reaction CH3C(O)OOH + SiF(OH)2(CH3) → CH3COOH + SiF(OH)2(OCH3) in aqueous solution, undissociated molecules at 1 mol/L in pure water, no explicit solvent
functional: LC-ωPBE-D3(BJ)/SMD//B3LYP-D4
remark: checked against only a few measurements
free energy of reaction ΔG_r (T = 25 °C): -323.7 kJ/mol

bare Ge(100), with buckled dimers (p(2×2)), I atom (bonded to Hf, and to Ge of the surface; I-Hf 2.75 Å, I-surface Ge 2.90 Å) of intact adsorbed HfI4, coverage 0.78 per nm²
functional: r²SCAN+rVV10
height relative to the topmost heavy atom of the surface before adsorption: 2.1 Å

HCHO* dissociation into CH2* + O* on the Ir(111) surface at an acac coverage of 3.1 nm⁻², 1.61 nm² cell, acac: acetylacetonate
functional: optB88-vdW//rev-vdW-DF2
remark: the same calculation in rev-vdW-DF2 missed its lab check on clean surfaces' barriers; the layer has a lower arrangement that the search missed; the barrier may be too high, as the path starts above the reactants' lowest state; the search may have missed a lower arrangement of the layer
E_TS relative to the gas-phase reactant: 0.79 eV

Si/Sn co-substituted Pca2₁ ZrO2 (Si on 3.12% of cation sites, Sn on 3.12% of cation sites), stress-free, one quasi-random Zr30SiSnO64 cell, single domain, axis 1 the long one and 3 along the polarization as counted from fluorite
functional: HSE
remark: not checked against measurements
second-order elastic constant C11: 274 GPa
second-order elastic constant C22: 381 GPa
second-order elastic constant C33: 381 GPa
second-order elastic constant C23: 128 GPa
second-order elastic constant C13: 74 GPa
second-order elastic constant C12: 106 GPa

HfZrO4 (P21), Pd_Zr defect, an ordered alloy
functional: r²SCAN
remark: the spin is unsure
Pd site-projected magnetic moment inside the PAW augmentation sphere, defect charge +3: 0.14 μB
Pd site-projected magnetic moment inside the PAW augmentation sphere, defect charge -1: 0.62 μB
Pd site-projected magnetic moment inside the PAW augmentation sphere, defect charge -3: 0.79 μB

hydroxylated alpha-phase Al2O3 (0001) with 15.3 × 10¹⁴ bridging OH groups per cm², O atom (in a molecule with no bond to the surface; bonded to C; accepting 2 H bonds from O) of intact adsorbed butanal, coverage 0.73 per nm²
functional: r²SCAN ΔSCF on r²SCAN+rVV10 geometries
remark: not checked against measurements
initial-state part of the O 1s shift (relative to O bonded to C in gaseous butanal): -0.03 eV

NbN (P-6m2), vacancy-assisted Os migration, on N's site, paired with a vacancy of N
functional: r²SCAN
remark: not checked against measurements; activation energies built on it missed their lab check
barrier to migration parallel to the (001) plane: 3.48 eV
upper-bound activation energy for migration in three dimensions: 4.61 eV
energy of the highest solute–vacancy exchange transition state above the lowest-energy solute–vacancy pair: 2.38 eV

amorphous In-Zn oxide (In:Zn = 5:1), metal atom (of those within 4 Å) whose 1s level changes most at an O vacancy (charge +2)
functional: HSE06 on r²SCAN geometries
remark: such values missed their lab check, which had only other elements; a learned potential made the glass; some sites aren't minima in HSE06; some sites include a lasting rearrangement of the glass
¹¹⁵In NMR quadrupolar coupling magnitude abs(C_Q), averaged over 28 In sites: 273 MHz
smallest ¹¹⁵In NMR quadrupolar coupling magnitude C_Q among 28 sites where the atom in question is indium: 96 MHz
highest absolute value of C_Q(¹¹⁵In) across 28 sites occupied by indium: 528 MHz
spread (1 s.d.) in the absolute value of the nuclear quadrupole coupling constant C_Q of ¹¹⁵In among 28 sites where the atom is indium: 97 MHz
mean abs(C_Q) of ¹¹⁵In bonded to 4 O (6 sites): 362 MHz
mean abs(C_Q) of ¹¹⁵In bonded to 5 O (18 sites): 251 MHz

a-InGaZnO4 model prepared by cooling at 3 K/ps, In atom (bonded to 6 O; 3.44 Å from the defect) at an O vacancy with one H 2.3 Å away (charge -1; as H on metal; the missing O was bonded to 2 In and 1 Ga; the metals nearest to the vacant site are Ga at 1.4 Å, In at 1.8 Å, In at 2.2 Å, Ga at 3.3 Å and Zn at 3.5 Å)
functional: r²SCAN
remark: such values missed their lab check, which had only other elements; a learned potential made the glass; metals trap two of the electrons, and in HSE06 such forms are almost never as stable as charge +1
¹¹⁵In C_Q: 133 MHz
asymmetry η_Q of the quadrupole coupling tensor: 0.61

Br at the coincidence interface of Cu(111) with bcc Ta(110), one solute atom per 0.78 nm², matched at 14:10 surface cells, rotated by 10.2°, Ta strained by 3.1% and -2.7%
functional: r²SCAN
remark: not checked against measurements; an idealized interface, with no sites tried inside the Ta; the conductor would break within itself first
ΔE_seg at the Ta fracture surface, referenced to the substitutional solute in bulk Cu (< 0 favors segregation): -5.48 eV

TaC (Fm-3m), Na solute, rich limits set by the pure elements or spontaneous vacancies, ignoring other compounds
functional: r²SCAN
remark: not checked against measurements
Ta-rich equilibrium activation enthalpy of interstitial diffusion, with its most stable site as the zero of energy: 9.93 eV
C-rich equilibrium activation enthalpy of interstitial diffusion, with its most stable site as the zero of energy: 10.56 eV

the reaction CH3CH2CH2* → CH3CHCH2* + H* on Si-terminated Mo5Si3(110)
functional: RPBE//rev-vdW-DF2
transition-state energy relative to the adsorbed reactant: 1.20 eV

anatase TiO2 (I41/amd), vanadium-on-Ti substitution, net spin 1 μB at charge +2 and 0 μB at charge +1
functional: DD-r²SCAN
remark: the same atoms are lower as another defect
ΔQ in the one-dimensional configuration coordinate diagram (+2/+1): 2.45 amu^½ Å
largest atomic displacement between the +2 and +1 charge states: 0.20 Å

amorphous Ga-Zn-O with Ga:Zn = 1:5, O atom (bonded to 4 Zn; 3.52 Å from the defect) at interstitial H (charge -1; as H on metal; nearest metals Zn at 1.6 Å, Zn at 1.8 Å, Zn at 3.0 Å, Zn at 3.0 Å and Zn at 3.2 Å)
functional: HSE06 on r²SCAN geometries
remark: such values missed their lab check; a learned potential made the glass; usually not the lowest form at this charge
¹⁷O quadrupole coupling constant (C_Q): 3.12 MHz

bare m-HfO2(001) surface, reacted Cl2 (split into Cl (on Hf) and Cl (on O)), coverage 0.95 per nm²
functional: r²SCAN on r²SCAN+rVV10 geometries
remark: the surface is metastable, as it has a lower form; other products may be lower
adsorbate-induced vacuum level shift relative to the adsorbate-free surface: 0.29 eV

Ni2Al3 (P-3m1), unsupported nanowire of diameter 0.85 nm with its axis along [2-1-10], made, 17 atoms per repeat, as Al10Ni7
functional: r²SCAN
remark: not checked against measurements
excess energy with respect to bulk at 0 K with metallic nickel as the reference for surplus atoms: 0.867 eV per atom
0 K surface excess energy per nominal area with a metallic Ni reservoir for off-stoichiometric atoms: 2.20 J/m2